Computed values

monoclinic Li3FeO4 (P2/c, No. 13), transition: Néel / r2SCAN+U fit to orders / Weiss temperature θ from a fit to spin-configuration energies -97 K